DFT results

1. Sr2EuAl (P4mm): r2SCAN meta-GGA density of states within about 0.2 eV of the Fermi level 0.891 states/eV per atom, mean Fermi velocity 2.018 10⁵ m/s, spin polarisation near the Fermi level 41.47 %, largest spin moment on one atom 6.598 μB
2. BaPdCdGa (R3m): r²SCAN+SOC density of states within about 0.2 eV of the Fermi level 0.574 states/eV per atom, mean Fermi velocity 5.079 10⁵ m/s
3. Pt5Pd3 (R-3m): MS0 density of states within about 0.2 eV of the Fermi level 1.675 states/eV per atom
4. orthorhombic CHf4N3 (Cmmm), on the lattice of Ti4CN3: r2SCAN meta-GGA density of states within about 0.2 eV of the Fermi level 0.216 states/eV per atom